First-principles data

magnesium-doped HfO$_{2}$ in the polar Pca2_1 phase, Mg on 6.25% of cation sites with compensating V_O on 3.12% of O sites, (111) film at +2% biaxial strain, one quasi-random Hf30Mg2O62 cell, uniform polarization reversal with the polar and spacer layers swapping roles
functional: r2SCAN+rVV10
remark: another path to the same state is lower
transition-state cell volume normalized per cation site: 35.03 Å3
calculated E$_{g}$ (at the transition state): 4.3 eV

beryllium-doped ZrO$_{2}$ in the polar Pca2_1 phase, Be on 3.12% of cation sites with compensating V_O on 1.56% of O sites, (001) film at -2% biaxial strain, one quasi-random Zr31BeO63 cell, lowest unconstrained path found for polarization reversal in 32 formula units
functional: r2SCAN+rVV10
transition-state cell volume normalized per cation site: 33.08 Å3
calculated E$_{g}$ (at the transition state): 4.3 eV

gallium- and yttrium-codoped wurtzite AlN, with 16.7% and 16.7% of cation sites occupied, respectively, stress-free, one quasi-random Al32Ga8Y8N48 cell, uniform polarization reversal through the layered hexagonal structure
functional: r2SCAN+rVV10
transition-state cell volume normalized per cation site: 22.27 Å3
c/a ratio at the saddle point: 1.300
calculated E$_{g}$ (at the transition state): 2.5 eV

Ba,Ta-codoped polar orthorhombic Hf$_{0.5}$Zr$_{0.5}$O$_{2}$ (Pca2₁) with 6.25% Ba and 12.5% Ta on the cation sites, stress-free, one quasi-random Hf13Zr13Ta4Ba2O64 cell, lowest unconstrained path found for polarization reversal in 32 formula units
functional: r2SCAN+rVV10
remark: the saddle is unconfirmed
transition-state cell volume normalized per cation site: 34.85 Å3
calculated E$_{g}$ (at the transition state): 4.1 eV

lithium- and silicon-codoped wurtzite GaN, with 2.08% and 4.17% of cation sites occupied, respectively, stress-free, one quasi-random Ga45Si2LiN48 cell, lowest unconstrained path found for polarization reversal in 48 formula units
functional: r2SCAN+rVV10
transition-state cell volume normalized per cation site: 22.86 Å3
c/a ratio at the saddle point: 1.639
calculated E$_{g}$ (at the transition state): 1.9 eV

polar orthorhombic Hf$_{0.5}$Zr$_{0.5}$O$_{2}$ with Ce substituting for 12.5% of the cations, (001) film at +2% biaxial strain, one quasi-random Hf14Zr14Ce4O64 cell, lowest unconstrained path found for polarization reversal in 32 formula units
functional: r2SCAN+rVV10
transition-state cell volume normalized per cation site: 35.65 Å3
calculated E$_{g}$ (at the transition state): 2.3 eV

O-doped layered hexagonal Al$_{0.75}$Sc$_{0.25}$N, held flat, with O on 6.25% of anion sites and 2.08% of cation sites vacant for compensation, clamped to the wurtzite phase's (0001) plane at 0% biaxial strain, one quasi-random Al35Sc12N45O3 cell
functional: r2SCAN+rVV10
volume/cation: 20.06 Å3
c/a ratio: 1.386
(σ$_{xx}$ + σ$_{yy}$)/2 with z along the plane normal, tensile positive: -26.4 GPa

rock salt-type AlN:Li,V (12.5% Li, 12.5% V, relative to all cations), stress-free, one quasi-random Al36Li6V6N48 cell
functional: r2SCAN+rVV10
volume/cation: 16.74 Å3

ferroelectric orthorhombic HfO$_{2}$ (space group Pca21) with 6.25% of the anion sites occupied by S, stress-free, Hf32O60S4 cell
functional: r2SCAN+rVV10
volume/cation: 34.14 Å3
average anion off-centring along the polar direction, relative to the fluorite sites: 0.352 Å

sphalerite-structure AlN:(B,Y) with 8.33 at.% B and 8.33 at.% Y relative to all cations, stress-free, one quasi-random Al40B4Y4N48 cell
functional: r2SCAN+rVV10
volume/cation: 21.00 Å3

w-Zn$_{0.67}$Mg$_{0.33}$O with 4.17% Si and 4.17% compensating vacancies on the cation sublattice, stress-free, one quasi-random Zn28Mg16Si2O48 cell, uniform polarization reversal through the layered hexagonal structure
functional: r2SCAN+rVV10
transition-state cell volume normalized per cation site: 22.25 Å3
c/a ratio at the saddle point: 1.362
calculated E$_{g}$ (at the transition state): 1.9 eV

scandium-doped HfO$_{2}$ in the polar Pca2_1 phase, Sc on 6.25% of cation sites with compensating V_O on 1.56% of O sites, (001) film at 0% biaxial strain, one quasi-random Hf30Sc2O63 cell, uniform polarization reversal through the tetragonal structure
functional: r2SCAN+rVV10
transition-state cell volume normalized per cation site: 33.12 Å3
calculated E$_{g}$ (at the transition state): 4.5 eV

ZrO$_{2}$ in the polar orthorhombic Pca2_1 structure with Y replacing 3.12% and Gd replacing 3.12% of the cations, charge-balanced by vacancies on 1.56% of the O sites, stress-free, one quasi-random Zr30YGdO63 cell, uniform polarization reversal through the tetragonal structure
functional: r2SCAN+rVV10
remark: 4f levels left out
transition-state cell volume normalized per cation site: 34.29 Å3
calculated E$_{g}$ (at the transition state): 4.0 eV

rock salt-type GaN:Mg,Ta (16.7% Mg, 8.33% Ta, relative to all cations), stress-free, one quasi-random Ga36Mg8Ta4N48 cell
functional: r2SCAN+rVV10
volume/cation: 19.30 Å3

HfO$_{2}$:Al,Si (antipolar Pbca, Al = 12.5% of cations, Si = 6.25% of cations, compensating V_O = 3.12% of O sites), stress-free, one quasi-random Hf26Al4Si2O62 cell
functional: r2SCAN+rVV10
volume/cation: 31.84 Å3

layered hexagonal AlN co-doped with 16.7 cat% Mg and 16.7 cat% Zr, held flat, clamped to the wurtzite phase's (0001) plane at 0% biaxial strain, one quasi-random Al32Mg8Zr8N48 cell
functional: r2SCAN+rVV10
volume/cation: 20.69 Å3
c/a ratio: 1.401
(σ$_{xx}$ + σ$_{yy}$)/2 with z along the plane normal, tensile positive: -24.7 GPa

polar orthorhombic (Pca21) Hf0.5Zr0.5O2 with Se on 3.12% of the anion sites, stress-free, one quasi-random Hf16Zr16O62Se2 cell, lowest unconstrained path found for polarization reversal in 32 formula units
functional: r2SCAN+rVV10
transition-state cell volume normalized per cation site: 34.33 Å3
calculated E$_{g}$ (at the transition state): 2.6 eV

scandium and tungsten co-doped o-HfO$_{2}$ (Pbcn), dopant contents 6.25% Sc and 3.12% W of cation sites, stress-free, one quasi-random Hf29Sc2WO64 cell
functional: r2SCAN+rVV10
volume/cation: 36.30 Å3

Sc,Mo-codoped polar orthorhombic ZrO$_{2}$ (Pca2₁) with 12.5% Sc and 6.25% Mo on the cation sites, stress-free, one quasi-random Zr26Sc4Mo2O64 cell, lowest unconstrained path found for polarization reversal in 32 formula units
functional: r2SCAN+rVV10
transition-state cell volume normalized per cation site: 33.98 Å3
calculated E$_{g}$ (at the transition state): 2.4 eV

barium-doped HfO$_{2}$ in the polar Pca2_1 phase, Ba on 6.25% of cation sites with compensating V_O on 3.12% of O sites, (111) film at -2% biaxial strain, one quasi-random Hf30Ba2O62 cell, lowest unconstrained path found for polarization reversal in 32 formula units
functional: r2SCAN+rVV10
transition-state cell volume normalized per cation site: 33.34 Å3
calculated E$_{g}$ (at the transition state): 4.5 eV

Ca,Ta-codoped polar orthorhombic Hf$_{0.5}$Zr$_{0.5}$O$_{2}$ (Pca2₁) with 6.25% Ca and 12.5% Ta on the cation sites, stress-free, one quasi-random Hf13Zr13Ta4Ca2O64 cell, lowest unconstrained path found for polarization reversal in 32 formula units
functional: r2SCAN+rVV10
transition-state cell volume normalized per cation site: 33.61 Å3
calculated E$_{g}$ (at the transition state): 4.2 eV

Al,W-codoped polar orthorhombic ZrO$_{2}$ (Pca2₁) with 6.25% Al and 3.12% W on the cation sites, stress-free, one quasi-random Zr29Al2WO64 cell, uniform polarization reversal through the tetragonal structure
functional: r2SCAN+rVV10
remark: the tetragonal structure is distorted
transition-state cell volume normalized per cation site: 33.79 Å3
calculated E$_{g}$ (at the transition state): 3.1 eV

polar orthorhombic (Pca21) HfO2 with Ca on 6.25% of the cation sites and W on 6.25% of the cation sites, stress-free, one quasi-random Hf28Ca2W2O64 cell, uniform polarization reversal through the tetragonal structure
functional: r2SCAN+rVV10
transition-state cell volume normalized per cation site: 33.49 Å3
calculated E$_{g}$ (at the transition state): 3.1 eV

layered hexagonal AlN co-doped with 16.7 cat% Ca and 16.7 cat% Hf, held flat, clamped to the wurtzite phase's (0001) plane at +1% biaxial strain, one quasi-random Al32Ca8Hf8N48 cell
functional: r2SCAN+rVV10
volume/cation: 22.05 Å3
c/a ratio: 1.378
(σ$_{xx}$ + σ$_{yy}$)/2 with z along the plane normal, tensile positive: -17.9 GPa